Experiment gives unstrained Ta2N (hexagonal, P63/mmc) a band gap of 0 eV (metallic, no gap). According to HSE12, β-Ta2N (+2.4% strain along [1-100], no Poisson relaxation) has a calculated bandgap of 0.00 eV.

According to PBEsol0, Cd3Mg2S3Se2 (Imm2) (+1% strain along [001], no Poisson relaxation) has a calculated Eg (direct) of 2.858 eV.

According to r2SCAN+rVV10, C5FeSe5 (C2/c) (+2% biaxial strain in the (100) plane) (remark: doubtful) has an electron effective mass m* of 2.69 mₑ.

At the rSCAN level, MnNaCsH6 (F-43m) (remark: doubtful) shows a reciprocal of the direction-averaged inverse hole effective mass of 1.929 mₑ.

According to MS1, Mo4AlRuN2 (P-6m2) (-1.5% uniaxial strain along [11-20], other dimensions held) has a D(E) averaged from about 0.2 eV below to about 0.2 eV above EF of 0.589 states/eV per atom.

At the r2SCAN+rVV10 level, CaSrSCl2 (P2/m) shows a formation energy of -2.69 eV per atom.

According to PBEsol, MnCo2Al2Ga2 (P4mm) has a total magnetic moment per atom of 0.23 Bohr magnetons per atom.

At the LDA level, TiMn2NiO6 (R3) shows a total magnetic moment per atom of 0.37 Bohr magnetons per atom.

According to vdW-DF-cx, Sn6Ge5Pb (P3m1) has a D(E) averaged from about 0.4 eV below to about 0.4 eV above EF of 0.223 states/eV per atom.

According to PBEsol, Pt5Fe (C2/m) (remark: doubtful: the run may have ended in a false, metastable or unconverged electronic or spin state) has a V/N of 14.2 A^3/atom.

At the r2SCAN level, Zn2HgBeSe4 (R3m) ([0001] axis strained uniaxially by +3%) shows a calculated bandgap of 0.60 eV.

At the r2SCAN level, MnAu2Ga (Pmmm) shows a D(E) averaged from about 0.4 eV below to about 0.4 eV above EF of 0.370 states/eV per atom and a maximum spin magnetic moment on a single atom of 4.117 Bohr magnetons.

At the HSE03 level, MoV2O6 (P-31m) shows a D(E) averaged from about 0.2 eV below to about 0.2 eV above EF of 0.068 states/eV per atom, a spin polarisation near the Fermi level of 100 % and a maximum spin magnetic moment on a single atom of 1.562 Bohr magnetons.

At the BLYP level, ZrTaCSn (P-3m1) shows a D(E) averaged from about 0.4 eV below to about 0.4 eV above EF of 0.406 states/eV per atom.

According to HSE06, Sn3Ni2 (P-3m1) has a D(E) averaged from about 0.2 eV below to about 0.2 eV above EF of 0.383 states/eV per atom.

Experimentally, unstrained BN (h-BN, P63/mmc) has a band gap of 6.1 eV. According to LDA, h-BN (-3% isotropic strain within the (0001) plane) has a calculated bandgap of 3.56 eV.

At the PBEsol+DMFT level, Ru3Ge (Fm-3m) (fixed Fe3Ge cell) shows a maximum PM-phase persistent d-shell moment of 0.353 Bohr magnetons, a maximum short-time (τ = 0) d-shell moment of 1.522 Bohr magnetons and a quasiparticle mass enhancement of 1.311.

At the HSEsol level, SnMg4Te4Se (Cm) shows a calculated bandgap of 1.93 eV.

According to MACE-MPA-0 (machine-learned potential), Al5N2PAs2 (R3m) (R3m order with 10% unlike pairs) has a formation energy of -0.58 eV per atom.

According to SevenNet-l3i5 (machine-learned potential), Ni2CoTi (P4/mmm) (-1% isotropic strain within the (001) plane) has a V/N of 11.6 A^3/atom.

According to r2SCAN, MgHgZn2TeSe3 (Cm) (+3% biaxial strain in the (001) plane) has a reciprocal of the direction-averaged inverse hole effective mass of 0.294 mₑ, an E_strained − E_unstrained of 7.980 meV per atom and an average in-plane normal stress (+ tensile, − compressive) of 1.572 GPa.

According to HISS, Au4PdY (R3m) has a D(E) averaged from about 0.2 eV below to about 0.2 eV above EF of 0.412 states/eV per atom.

At the r2SCAN level, CuNb2 (P63/mmc) (at 5 gigapascals) shows a D(E) averaged from about 0.2 eV below to about 0.2 eV above EF of 0.834 states/eV per atom.

At the r2SCAN level, HgLi2GeS2Se2 (Fmm2) shows an electron effective mass m* of 0.19 mₑ.

At the PBEsol level, Fe2Si (P-3m1) (antiferromagnetic order between adjacent (11-20) planes) (remark: doubtful: a label or description may not fit the structure that was computed) shows a total magnetic moment per atom of 0.00 Bohr magnetons per atom.

According to PBEsol+D3(BJ), Sn2Zn2SiO8 (C2/m) has a calculated Eg (direct) of 1.478 eV.

According to PBEsol, BiZrSc (P4/nmm) has an elastic stiffness coefficient c33 of 158.1 GPa, an elastic stiffness coefficient c44 of 27.39 GPa and a νH of 0.344.

At the SCAN0 level, MgSnPbTe3 (Imm2) (+3% biaxial strain parallel to (100), zero out-of-plane strain) shows a calculated bandgap of 1.18 eV.

At the mBJ level, HfGeN2O (Cc) (remark: doubtful) shows an electron effective mass m* of 2.23 mₑ.

According to r2SCAN+rVV10, CuNi6Pt (P4/mmm) has a D(E) averaged from about 0.2 eV below to about 0.2 eV above EF of 0.938 states/eV per atom, a spin polarisation near the Fermi level of -67.06 % and a maximum spin magnetic moment on a single atom of 0.770 Bohr magnetons.

At the optB88-vdW level, NiCu3Ti12 (I4/mmm) (+2% strain along [110], no Poisson relaxation) shows a D(E) averaged from about 0.4 eV below to about 0.4 eV above EF of 1.120 states/eV per atom.

At the r2SCAN level, NiPt2IrMo4 (Amm2) shows a ρ_calc of 14.50 g/cm3, an avg. NN distance rNN of 2.720 Å, a unit-cell parameter a of 4.456 Å, a cell parameter along the b axis of 5.494 Å, a unit cell dimension c of 9.586 Å and an avg. NN distance at the Ir site (12 neighbors) of 2.748 Å.